Formula & Symmetry & System & Functional & Remark & Result \\
\hline
Cd5ZnSe5Te & P3 & - & DFT (PBEsol) & - & calculated largest Eg near the Fermi energy 0.505 eV; calculated occupied-unoccupied gap 0.505 eV \\
MgMn2O4 & Fddd, No. 70 & Ti substituting for Mn (Ti_Mn), 1 of 8 replaced & optB88-vdW+U & - & calculated occupied-unoccupied gap 0.515 eV \\
Sr2CuGa(11-20) & R3m, No. 160 & 4.3 Å thin film & HISS & - & work function 2.77 eV \\
Ti2VAu & P4_2/mmc, No. 131 & neutral vanadium vacancy (Vac_V), 32-atom host supercell & DFT (r2SCAN) & doubtful & electronic DOS in a window of about ±0.4 eV centered on the Fermi energy 0.752 states/eV per atom; degree of spin polarisation around EF 3.97 %; total spin magnetic moment of the cell 6.502 μB; maximum local spin moment 2.182 μB \\
Fe4Pt3Ni5 & P4/mmm, No. 123 & neutral Ni vacancy (V_Ni) (next to 4 Fe, 4 Ni and 4 Pt), 48-atom supercell, elemental reference states & DFT (r2SCAN) & - & formation energy E_f 1.51 eV \\
Sc5Pt4Zn(110) & P4/mmm, No. 123 & 9.4 Å thin film & optB88-vdW & - & work function 3.24 eV \\
RhNi3Al4 & P4/mmm & - & N12 & - & electronic DOS in a window of about ±0.4 eV centered on the Fermi energy 0.452 states/eV per atom \\
Co2PdSi2(100) & P4/mbm, No. 127 & 6.6 Å thin film & hybrid DFT (HSE06) & - & electronic DOS in a window of about ±0.2 eV centered on the Fermi energy 0.276 states/eV per atom; degree of spin polarisation around EF -24.32 %; maximum local spin moment 1.703 μB \\
LiH3N3C3O3Cl & R3m, No. 160 & Se substituting for Cl (Se_Cl), 1 of 4 replaced & DFT (r2SCAN) & - & total spin magnetic moment of the cell 1 μB; maximum local spin moment 0.435 μB \\
TaMo2ReSe8 & Pmm2 & Sb substituting for Mo (site 2 of 2), 1 in 4 & r2SCAN+rVV10 & - & electronic DOS in a window of about ±0.4 eV centered on the Fermi energy 0.324 states/eV per atom; degree of spin polarisation around EF -2.04 %; total spin magnetic moment of the cell 0.628 μB; maximum local spin moment 0.310 μB \\
PtPd3P & C2/m & (110) surface, 10.6 Å film & r2SCAN+SOC & - & work function 4.70 eV \\
La3Ni2N3P2(100) & I4/mmm, No. 139 & 3.8 Å thin film & hybrid DFT (HSE06) & - & electronic DOS in a window of about ±0.2 eV centered on the Fermi energy 0.324 states/eV per atom \\